DFT results

HoAsS [Pnma, #62] by DFT-r2SCAN => CIELAB lightness 73, a* value 0.00, CIELAB b* 12, chroma (C*$_{ab}$) 12
intermetallic Zr$_3$Ru$_2$IrGa$_3$ [P-62m, #189] by DFT-r2SCAN => N_4d(E$_F$) of Zr in states/(eV·Zr atom) 0.67, N_4d(E$_F$) of Ru in states/(eV·Ru atom) 0.63, N_5d(E$_F$) of Ir in states/(eV·Ir atom) 0.56, N_4s(E$_F$) of Ga in states/(eV·Ga atom) 0.027, N_4p(E$_F$) of Ga in states/(eV·Ga atom) 0.43
intermetallic Sc$_{12}$Ni$_5$Ga [Immm, #71] by DFT-r2SCAN => imaginary part of the interband dielectric function at 0.5 eV 53, imaginary part of the interband dielectric function at 0.75 eV 41, imaginary part of the interband dielectric function at 1 eV 44, imaginary part of the interband dielectric function at 1.25 eV 31, imaginary part of the interband dielectric function at 1.5 eV 26, imaginary part of the interband dielectric function at 2 eV 18
yttrium scandium magnesium oxide (Y$_2$ScMgO) [P4/mmm, #123] by DFT-r2SCAN => V$_{zz}$ at the Y nucleus -0.38 ×10²¹ V/m², asymmetry parameter η of the Y EFG tensor 0.89, V$_{zz}$ at the Sc nucleus -3.35 ×10²¹ V/m², asymmetry parameter η of the Sc EFG tensor 0.00, magnitude of the Sc quadrupole coupling constant 17.8 MHz, max. NQR freq. (Sc) 3.82 MHz